Q: What does r2SCAN give for SrMgSnS4 in I-4?
A: The volume per atom is 26 Å3/atom.

Q: What does r2SCAN, for the best-conducting or the mean polarisation give for Nb2In7C in R-3m?
A: The lowest plasmon energy (best-conducting or mean polarization) is 12.99 eV.

Task: estimate the linear response in PBEsol result for NaSrPt2H6 in P4/mmm, tetragonal.
Answer: total EPC strength 0.39

Q: What does HSE06 give for LiNbO3-type LiTaO3?
A: The theoretical smallest direct band-gap energy Eg,dir is 5.45 eV, the crystal density is 7.45 g cm⁻³ and the decomposition energy (negative if stable) is -38 meV atom⁻¹.
Experiment gives it a smallest direct gap of 4.9 eV (298 K) and a density of 7.45 g/cm³ (trigonal, single crystal, 298 K).

Q: What does r2SCAN+rVV10 give for Hg3Ta2(SO4)F10 in Fdd2?
A: The crystal density is 6.67 g cm⁻³, the decomposition energy (negative if stable) is -9 meV atom⁻¹ and the cohesive energy per atom is 4.61 eV per atom.

Q: What does r2SCAN with independent particles and HSE06's gap give for GeNb2O6 in Cc, monoclinic?
A: The high-frequency dielectric constant ε∞ in the independent-particle approximation is 5.62, the polarization-dependent absorption edge shift is 0.18 eV, the maximum theoretical power conversion efficiency (PCE) of a solar absorber layer 500 nm thick is 7.6 % and the absorption coefficient at 589 nm is 0.00 per μm.

Task: estimate the BEEF-vdW result for 1H-CaAlSi.
Answer: formation energy per atom -0.4 eV per atom

Task: estimate the Boltzmann equation in r2SCAN+rVV10 result for BaNiO2 in Cmcm, orthorhombic (temperature: 300).
Answer: isotropic average of the lattice thermal conductivity tensor at 300 K (Boltzmann transport, r2SCAN meta-GGA) 6.97 W/(m K)